Computed values

Pt5In (Cmmm)
functional: DFT-r2SCAN
elastic stiffness C11: 286 GPa
elastic stiffness C12: 197 GPa
elastic stiffness C13: 211 GPa
elastic stiffness C22: 294 GPa
elastic stiffness C23: 212 GPa
elastic stiffness C33: 291 GPa

monoclinic InS2SbSe (P21/m, #11)
functional: r2SCAN+rVV10
elastic stiffness C11: 45.2 GPa
elastic stiffness C12: 8.6 GPa
elastic stiffness C13: 13.4 GPa
elastic stiffness C22: 82.2 GPa
elastic stiffness C23: 11.2 GPa
elastic stiffness C33: 43.1 GPa

monoclinic BFS (P21/m, #11)
functional: r2SCAN+rVV10
elastic stiffness C11: 21.9 GPa
elastic stiffness C12: 8.4 GPa
elastic stiffness C13: 0.8 GPa
elastic stiffness C22: 178 GPa
elastic stiffness C23: 2.4 GPa
elastic stiffness C33: 45.8 GPa

monoclinic SeTe3Ti2 (Pm, #6)
functional: r2SCAN+rVV10
elastic stiffness C46: 5.0 GPa

tetragonal Ni2Pt3Zn (P4/mmm, #123)
functional: DFT-r2SCAN
elastic stiffness C11: 352 GPa
elastic stiffness C12: 112 GPa
elastic stiffness C13: 179 GPa
elastic stiffness C33: 270 GPa
elastic stiffness C44: 106 GPa
elastic stiffness C66: 71.8 GPa

monoclinic AgAl6Pd5 (P2/m, #10)
functional: DFT-r2SCAN
elastic stiffness C46: 0.3 GPa

W3Mo (Cmcm)
functional: DFT-r2SCAN
elastic stiffness C44: 173 GPa
elastic stiffness C55: 139 GPa
elastic stiffness C66: 140 GPa

SrMg2VF8 (Cmmm)
functional: r2SCAN+U
elastic stiffness C44: 13.8 GPa
elastic stiffness C55: 56.1 GPa
elastic stiffness C66: 11.8 GPa

Pt5InSn (P4/mmm)
functional: DFT-r2SCAN
elastic stiffness C11: 249 GPa
elastic stiffness C12: 166 GPa
elastic stiffness C13: 161 GPa
elastic stiffness C33: 244 GPa
elastic stiffness C44: 78.1 GPa
elastic stiffness C66: 95.9 GPa

orthorhombic Ga3Y2 (Cmcm, #63)
functional: DFT-r2SCAN
elastic stiffness C44: 58.5 GPa
elastic stiffness C55: 65.4 GPa
elastic stiffness C66: 47.1 GPa

monoclinic C6HfZr5 (C2/m, #12)
functional: DFT-r2SCAN
elastic stiffness C44: 180 GPa
elastic stiffness C55: 179 GPa
elastic stiffness C66: 173 GPa
elastic stiffness C15: -7.6 GPa
elastic stiffness C25: 7.9 GPa
elastic stiffness C35: 0.9 GPa

tetragonal Co2CuHf3 (P4/mmm, #123)
functional: DFT-r2SCAN
elastic stiffness C11: 232 GPa
elastic stiffness C12: 90.7 GPa
elastic stiffness C13: 107 GPa
elastic stiffness C33: 230 GPa
elastic stiffness C44: 77.7 GPa
elastic stiffness C66: 76.0 GPa